First-principles data

In3AlSb4 in P3m1, Vac(Sb)⁰ (site 4 of 4), 32-atom simulation cell, with respect to the elemental phases
functional: DFT-HSE06
remark: doubtful: it includes the strain energy of another functional's geometry
ΔE_f: 2.84 eV

In7GaAs7Sb in Cm, In(As)⁰ (site 5 of 5), 32-atom simulation cell, with respect to the elemental phases
functional: BEEF-vdW
remark: doubtful: it includes the strain energy of another functional's geometry
ΔE_f: 2.11 eV

CdZnSnSe4 in I-4, Vac(Sn)⁰, 35-atom simulation cell, with respect to the elemental phases
functional: AM05
remark: doubtful: it includes the strain energy of another functional's geometry
ΔE_f: 3.65 eV

Zr2AuAl3 in R-3m, Vac(Al)⁰, 48-atom simulation cell, with respect to the elemental phases
functional: DFT-HSE06
remark: doubtful: it includes the strain energy of another functional's geometry
ΔE_f: 2.93 eV

Ta6NbN7 in Amm2, Vac(N)⁰ (site 4 of 4), 28-atom simulation cell, with respect to the elemental phases
functional: DFT-r2SCAN
ΔE_f: 5.13 eV

CaNiSb2 in P4/nmm, neutral Sb vacancy (4-fold site), 32-atom cell, from the pure elements
functional: DFT-HSE06
remark: doubtful: it includes the strain energy of another functional's geometry
ΔE_f: 2.80 eV

La2Rh4Ge3Si in P-4m2, Vac(La)⁰, 30-atom simulation cell, with respect to the elemental phases
functional: DFT-PBEsol
ΔE_f: 4.51 eV

Mg2Zn3Se3Te2 in Cm, neutral Te-on-Se antisite (site 3 of 3), 30-atom cell, from the pure elements
functional: DFT-r2SCAN
ΔE_f: 0.91 eV

Mg2TaAlB8 in P6/mmm, neutral Al vacancy, 48-atom cell, from the pure elements
functional: vdW-DF-cx
remark: doubtful: it includes the strain energy of another functional's geometry
ΔE_f: 2.41 eV

Ca2Pd4Ga3Sb in P-4m2, Vac(Ca)⁰, 30-atom simulation cell, with respect to the elemental phases
functional: DFT-HSE06
remark: doubtful: it includes the strain energy of another functional's geometry
ΔE_f: 3.18 eV

Sr2AuGe3 in Fmmm, Vac(Sr)⁰ (next to 4 Au and 8 Ge), 24-atom simulation cell, with respect to the elemental phases
functional: DFT-PBEsol
ΔE_f: 3.25 eV

Hf4FePt in P4/mcc, O(i)⁰, 24-atom simulation cell, with respect to the elemental phases
functional: DFT-r2SCAN
remark: doubtful
ΔE_f: -4.57 eV

HfSn3S6Se2 in P3m1, Sn(i)⁰, 36-atom simulation cell, with respect to the elemental phases
functional: PET-OMat-S+D3(BJ) (machine-learned potential)
ΔE_f: 0.03 eV

Ga3AlP3Sb in R3m, Vac(P)⁰ (next to 4 Ga), 32-atom simulation cell, with respect to the elemental phases
functional: vdW-DF2
remark: doubtful: it includes the strain energy of another functional's geometry
ΔE_f: 0.62 eV

BaPdGa6 in P4/mmm, Vac(Ga)⁰ (next to 5 Ga), 32-atom simulation cell, with respect to the elemental phases
functional: DFT-r2SCAN
ΔE_f: 1.46 eV

La4Te7 in Cmm2, Vac(Te)⁰ (5-fold site), supercell size: 33 atoms, chemical potential limit: La-rich
functional: DFT-HSE06
remark: doubtful: it includes the strain energy of another functional's geometry
ΔE_f: 1.01 eV